compound, symmetry, case, functional, remark, result
Ga3AlP4, P-43m, "Au on Ga's site, an ordered alloy", r²SCAN, -, Bader charge on Au for defect charge state q = -1 -0.19 e; Bader charge on Au for defect charge state q = -2 -0.26 e
β-molybdenum disilicide, "P6_222, hexagonal", gold interstitial, r²SCAN, "may be far off, from a poor partition", Bader charge on Au for defect charge state q = +1 -2.66 e; Bader charge on Au for defect charge state q = -1 -2.62 e